DFT results

1. amorphous InGaZnO4, Ga atom (neighbours O at 1.82, 1.86 and 1.87 Å; H at 1.60 Å; nearest metal Ga at 3.14 Å; 1.6 Å from the defect) at an O vacancy holding two H (charge 0; as two H on metals; the missing O was bonded to 1 In, 1 Ga and 1 Zn; nearest metals Ga at 1.8 Å, Zn at 2.2 Å, In at 2.3 Å, Zn at 2.8 Å and Ga at 3.6 Å): HSE06 on r2SCAN geometries (remark: such values missed their lab check; a learned potential made the glass; includes a lasting rearrangement of the glass) ⁷¹Ga quadrupole coupling constant (C_Q) -7.6 MHz, quadrupole asymmetry parameter η 0.62